Simulation summary

amorphous In-Ga-Zn oxide (In:Ga:Zn = 10:1:1), O atom (bonded to 4 In; 3.97 Å from the defect) at interstitial H (charge -1; as a hydroxyl; nearest metals In at 2.6 Å, In at 2.6 Å, In at 2.8 Å, In at 2.9 Å and In at 3.0 Å) / DFT (r2SCAN) (remark: not checked against measurements; a learned potential made the glass; it may ionize in a larger cell; metals trap two of the electrons, and in HSE06 such forms are almost never as stable as charge +1; includes a lasting rearrangement of the glass; without the cell's charged background, about 0.2 eV higher per unit of positive charge; with the core hole its sign may differ) / initial-state O 1s binding energy relative to the average for oxygen in the defect-free film: -0.22 eV / ΔEB(O 1s, initial state) with respect to the same site in the defect-free cell: -0.23 eV
MoO2Cl2 adsorbed on bare Mo(110), coverage 0.89 per nm², intact / r2SCAN+rVV10 (remark: partly dissociated, with a bond stretched by over 18%; at best metastable, as a reacted form is lower in r2SCAN+rVV10) / surface distortion energy: 0.99 eV / energy cost of distorting the adsorbate from its free geometry to its adsorbed geometry: 8.82 eV / interaction energy of adsorbate and substrate frozen in their adsorbed geometries: -14.87 eV / adsorption energy contribution from nonlocal vdW correlation: -0.72 eV / adsorption-induced change in zero-point energy: -0.02 eV / maximum adsorbate vibrational wavenumber (harmonic approximation): 593 cm-1
the reactant complex of the gas-phase ligand exchange Rh(acac)(cod) + Zn(C2H5)2 → Rh(C2H5)(cod) + Zn(C2H5)(acac), singlet; acac: acetylacetonate, cod: 1,5-cyclooctadiene / PW6B95-D3(BJ)//ωB97X-D3(BJ) (remark: not checked against measurements) / 298 K enthalpy referenced to the isolated reactants: -46.3 kJ mol⁻¹
interstitial O in amorphous In-Ga-Zn-O with an In:Ga:Zn atomic ratio of 2:3:1, where at net charge 0 the defect is a peroxide dumbbell, its two O ends bound to In at 2.16/2.26 Å and 2.16/2.24 Å respectively / HISS (remark: a learned potential made the glass; not checked against measurements, and a related check on crystals missed; a single hole may be bound too weakly; one site in one model) / acceptor level (0/-1) below Ec: 1.65 eV / double acceptor level (-1/-2) below Ec: 2.02 eV / acceptor level (0/-1) above Ev: 2.00 eV / double acceptor level (-1/-2) above Ev: 1.64 eV
process MoO₂(NH₂)Cl(a) → MoO₂(HCl)(NH)(a) on a β-Mo₂N(001) slab terminated by Mo/N / harmonic transition-state theory on r2SCAN+rVV10//rev-vdW-DF2 (remark: the same calculation in rev-vdW-DF2 missed its lab check on barriers; the program warned about an electronic state; probably too high; no saddle, and the path may rise further) / log10 of the forward rate coefficient in s⁻¹ at 200 °C: -14.2 / log10 of the forward rate coefficient in s⁻¹ at 300 °C: -9.0 / log10 of the forward rate coefficient in s⁻¹ at 400 °C: -5.4 / log10 of the reverse rate coefficient in s⁻¹ at 300 °C: 13.1
diffusion of the Si vacancy along the coincidence interface of tetragonal MoSi2(110) with N-terminated TiN(111), near-coincidence 4:9 cell, rotated through 0.1°, TiN layer under 0.9% and 0.6% in-plane strain / DFT-PBEsol (remark: the same calculation in r2SCAN missed its lab check; an idealized interface) / migration energy along [1̄11]: 0.92 eV / in-plane migration barrier perpendicular to [1̄11]: 0.92 eV / lowest-direction migration energy relative to bulk: 0.34 eV / migration barrier in the easiest direction minus the bulk's, plus the segregation energy: -0.96 eV
substitutional C at the Si site near the interface between SiO₂ and the polar faces of 4H-SiC, 0.8 Å into the 4H-SiC from interface 1, the Si face, (0001), of 4H-SiC against SiO2, at a site bonded to 3 C + 1 O / hybrid DFT (HSE06) (remark: one site in one model) / net spin moment of the cell at charge -2: 0.00 Bohr magnetons / length of the shortest bond formed by the C atom, with C, in the -2 charge state: 1.601 Å / Q(C) from IAO analysis, charge state -2: -0.28 e
gaseous MoO2ClI, name: chloroiododioxomolybdenum / binary-encounter-Bethe (BEB) theory on Hartree-Fock orbitals with an ωB97M-V threshold (remark: not checked against measurements; Hartree-Fock's electronic state may differ from DFT's) / peak value of the total electron ionisation cross-section Q_ion: 13.4 Å² / electron energy at the ionization cross section maximum: 76 eV